Computed values

HSE06 hybrid DFT gives trigonal Nb5V3C3N5 (P3m1) an elastic stiffness c33 of 872.7 GPa, an elastic stiffness c44 of 159.4 GPa and a polycrystalline Poisson's ratio ν (Hill average) of 0.243.
DFT (PBEsol) gives Hg8SeTe7 (P-42m) an elastic stiffness c33 of 53.35 GPa, an elastic stiffness c44 of 20.53 GPa and a polycrystalline Poisson's ratio ν (Hill average) of 0.354.
DFT (PBEsol) gives tetragonal Mg4NbRh5 (P4/mmm) an elastic stiffness c33 of 200.3 GPa, an elastic stiffness c44 of 76.38 GPa, a polycrystalline Poisson's ratio ν (Hill average) of 0.299, a speed of sound (longitudinal, polycrystalline) of 5.288 km/s, a vt (polycrystal) of 2.831 km/s and an elastic Debye temperature θD of 382.2 K.
DFT (PBEsol) gives hexagonal ZrNbAlC (P-6m2) an elastic stiffness c33 of 263.1 GPa, an elastic stiffness c44 of 117.0 GPa, a polycrystalline Poisson's ratio ν (Hill average) of 0.233, a speed of sound (longitudinal, polycrystalline) of 7.066 km/s, a vt (polycrystal) of 4.171 km/s and an elastic Debye temperature θD of 551.9 K.
DFT (PBEsol) gives Nb8Pt (I4/mmm) an elastic stiffness c33 of 284.8 GPa, an elastic stiffness c44 of 52.48 GPa, a polycrystalline Poisson's ratio ν (Hill average) of 0.362, a speed of sound (longitudinal, polycrystalline) of 5.293 km/s, a vt (polycrystal) of 2.460 km/s and an elastic Debye temperature θD of 319.4 K.
DFT (PBEsol) gives hexagonal Fr2RbSb (P63/mmc) an elastic stiffness c33 of 21.02 GPa, an elastic stiffness c44 of 4.34 GPa, a polycrystalline Poisson's ratio ν (Hill average) of 0.297, a speed of sound (longitudinal, polycrystalline) of 1.817 km/s, a vt (polycrystal) of 0.976 km/s and an elastic Debye temperature θD of 86.63 K.
DFT (PBEsol) gives SrRhCoSi2 (I-4m2) an elastic stiffness c33 of 106.8 GPa, an elastic stiffness c44 of 85.29 GPa, a polycrystalline Poisson's ratio ν (Hill average) of 0.206, a speed of sound (longitudinal, polycrystalline) of 5.662 km/s, a vt (polycrystal) of 3.447 km/s and an elastic Debye temperature θD of 443.8 K.
DFT (PBEsol) gives hexagonal MgScGa (P-62m) an elastic stiffness c33 of 122.6 GPa, an elastic stiffness c44 of 70.83 GPa, a polycrystalline Poisson's ratio ν (Hill average) of 0.193, a speed of sound (longitudinal, polycrystalline) of 5.982 km/s, a vt (polycrystal) of 3.691 km/s and an elastic Debye temperature θD of 450.3 K.